First-principles data

With r²SCAN-D4//ωB97X-D3(BJ), we obtain for the gas-phase dissociation Ta(NtBu)Br2 → Ta(NtBu)Br + Br (remark: not checked against measurements; a ground state's spin is unsure) a bond dissociation energy at 0 K of 4.79 eV.
Calculations on Zn diffusion in fcc Al (bulk) with PBEsol (remark: the same calculation in r2SCAN missed its lab check) yield an activation energy including any defect formation of 1.29 eV.
Calculations on the reaction OH* + OctSH → C8H17S* + H2O (OctSH = 1-octanethiol) on amorphous Al2O3 with 7.2 OH per nm² (2.22 nm² cell, gas at 10 Pa) with transition-state theory on ωB97M-V//r²SCAN+rVV10 (remark: r2SCAN+rVV10 missed its lab check on sticking probabilities; a lower path may exist; one patch of a glass that a learned potential made; the slab has a lower form) yield a log10 of the net rate per site in s⁻¹, ignoring competing reactions (150 °C) of -2.3, a log10 of the net rate per site in s⁻¹, ignoring competing reactions (250 °C) of -2.3, a log10 of the net rate per site in s⁻¹, ignoring competing reactions (350 °C) of -2.4 and a log10 of the net rate per site in s⁻¹, ignoring competing reactions (450 °C) of -2.5.
Calculations on the initial uptake of HfCl4 after the inhibitor (dimethylamino)trimethylsilane (100 Pa; a layer with a one-molecule gap in each cell wherever it stays) on bare platinum(111) versus amorphous SiO2, OH coverage 4.1 nm⁻² (precursor pressure of 10 Pa) with transition-state theory on r²SCAN+rVV10 (no better than guessing on published processes) (remark: this method missed its lab check on sticking probabilities; first steps on ideal surfaces, not a film's selectivity; one patch of a glass that a learned potential made; the slab has a lower form; this approach missed its lab check on selectivity; uptake on Pt(111) may be too high; uptake on SiO2 may be too high) yield a log10 of the uptake rate on Pt(111) over that on SiO2 (150 °C) of 1.5 and a log10 of the uptake rate on Pt(111) over that on SiO2 (250 °C) of 2.0.
Calculations on gaseous AsHCl2 (name: dichloroarsine) with ωB97M-V//ωB97X-D3(BJ) yield a vertical ionization energy of 10.40 eV.
With PBEsol, we obtain for the band of the O-H stretch of OH bonded to two Zr (the higher in wavenumber of 2 such; one mode per cell) at the reacting site after the step O-H* + HfCl4 → O-HfCl3* + HCl on hydroxylated (-111)-oriented monoclinic ZrO2 surface with 4.5 × 10¹⁴ bridging OH/cm² (computational cell 1.3 nm² in area) (remark: such values missed their lab check in r2SCAN+rVV10; the product may have lower forms) a harmonic wavenumber of 3651 cm-1.
With r²SCAN+rVV10, we obtain for the reaction O-H* + MoO2Cl2 → O-MoO2Cl* + HCl at a full inhibitor layer of (dimethylamino)trimethylsilane (bound by SiMe3(NMe2) + H* → SiC3H9* + C2H7N; 0.7 per nm²) on methyl-functionalized amorphous SiO2 (model of SiOCH) with 2.8 Si-CH3/nm² and 1.4 OH/nm² (1.45 nm² of surface per supercell) (remark: not checked against measurements; one patch of a glass that a learned potential made; the slab may have a lower form) a transition-state energy (relative to the separated reactants) of 0.64 eV, an activation barrier (from the adsorbed state) of 1.12 eV, a reaction energy (from the separated reactants to the adsorbed products) of 0.10 eV and a reaction energy (from the separated reactants to the separated products) of 0.38 eV.
With HSE06 on r²SCAN geometries, we obtain for an O atom (bonded to 2 In and 1 Zn; 2.89 Å from the defect) at an O vacancy holding one H (charge +1; as H on metal; the missing O was bonded to 3 In; nearest metals In at 2.1 Å, In at 2.3 Å, In at 2.6 Å, In at 2.9 Å and In at 3.3 Å) in amorphous In-Ga-Zn oxide (In:Ga:Zn = 5:1:6) (remark: such values missed their lab check; a learned potential made the glass) a quadrupole coupling C_Q of ¹⁷O of 5.09 MHz.
Calculations on a Be substitutional in diamond (carbon) (Δμ_i = 0 for all elements, relative to the elemental phases) with rev-vdW-DF2 with HSE06 band edges (remark: an unsure finite-size correction; not checked against measurements) yield a formation energy with Fermi level in mid gap of 3.52 eV and a most stable charge with Fermi level in mid gap of -2 e.
With PBE0-D3(BJ)//ωB97X-D3(BJ), we obtain for the gas-phase protolysis Ru(EtCp)(dmpd) + N2H4 → Ru(NH2NH)(EtCp) + Hdmpd (Hdmpd: 2,4-dimethyl-1,3-pentadiene, dmpd: 2,4-dimethylpentadienyl) (remark: the same calculation in ωB97M-V missed its lab check on activation energies; the saddle lies below the separated products) an activation enthalpy at 298 K (from separated reactants, singlet path) of 70.1 kJ/mol.
Calculations on O interstitial in amorphous InGaZnO4 (local structure when q = 0: peroxide unit, one O bound to Ga/Ga at 1.91/2.08 Å, the other to Zn/In at 2.00/2.17 Å) with r2SCAN (remark: a learned potential made the glass; not checked against measurements, and a related check on crystals missed; one site in one model; includes a lasting rearrangement of the glass) yield a transition level above valence band (0/-2) of 0.43 eV.
Calculations on the reaction Hf(NMe2)4 → Hf(NMe2)3* + NMe2* (Hf(NMe2)4 = tetrakis(dimethylamido)hafnium) on a-TiO2 (4.1 OH/nm²) (1.46 nm² of surface per supercell) with optB88-vdW//r²SCAN+rVV10 (remark: r2SCAN+rVV10 missed its lab check on barriers; one patch of a glass that a learned potential made) yield an activation barrier (from the adsorbed state) of 0.83 eV and a transition-state energy (relative to the separated reactants) of -1.53 eV.
With HSE06-D3(BJ)//r²SCAN+rVV10, we obtain for the reaction SiH3Cl(g) → SiH2Cl* + H* (dissociative adsorption) at two bonded surface atoms (bare Ge and bare Ge) on H-terminated Ge(110) except at the reaction site (slab model with a 1.36 nm² lateral cell) (remark: r2SCAN+rVV10 missed its lab check on barriers) an activation barrier (from the adsorbed state) of 0.64 eV, a transition-state energy (relative to the separated reactants) of 0.14 eV, a reverse barrier of 1.98 eV and an overall barrier (largest rise from any state to a later one) of 0.64 eV.
Calculations on the gas-phase dissociative electron attachment e⁻ + InMe2(NMe3) → InMe2⁻ + NMe3 with B2GP-PLYP-D3(BJ)//ωB97X-D3(BJ) (remark: not checked against measurements) yield a thermochemical threshold energy at 0 K of -0.52 eV.
Calculations on an N atom (bonded to H and 2 Si, and to Hf of the surface) of intact adsorbed SiMe3(NHSiMe3) on bare monoclinic-phase HfO2 (-111) substrate (surface coverage 0.76 nm⁻²) with HSE06 ΔSCF on r²SCAN+rVV10 geometries (remark: its lab check passed, but had no case like this; at best metastable, as a reacted form is lower) yield a core-level N 1s binding energy (from the vacuum level of the adsorbate-free surface, calibrated to one measured line) of 403.77 eV.
With HSE06-D3(BJ)//r²SCAN+rVV10, we obtain for tetrakis(dimethylamido)titanium adsorbed on a full inhibitor layer of acetic acid (bound by AcOH + NH2* → C2H3O2* + NH3; 4.3 per nm²) on amorphous Si3N4 with surface densities of 4.3 NH2 and 4.3 NH per nm² (1.16 nm² of surface per supercell) (remark: not checked against measurements; one patch of a glass that a learned potential made; the slab has a lower form) a molecular adsorption energy (negative if bound) of -0.84 eV.